First-principles data

## (Sc,Ta)-codoped ZrO2 in the non-polar Pbcn phase, with Sc on 6.25% and Ta on 6.25% of cation sites, σ = 0, single SQS configuration, Zr28Sc2Ta2O64
HSE06 on r2SCAN+rVV10 geometries results
remark: not checked against measurements
energy of the highest filled state with respect to the polar Pca2_1 phase's, with the anions as the alignment reference: -0.34 eV
anion-aligned conduction band edge, with the polar Pca21 phase's conduction band edge as zero: 0.18 eV

## third transition state in the aqueous cleavage of the Si-O bond of Si(OSiH3)F2-OSiH3 (a cluster model of SiO2) by water (helped by ethylenediamine), 3 further explicit waters, etchant at 1 mol/L, associative path; at this point: H transfer
ωB97M-V/SMD//B3LYP-D4 results
WBI(Si–O_leaving): 0.68
IAO atomic charge at the Si centre: 1.91 e
q_IAO(leaving O): -1.02 e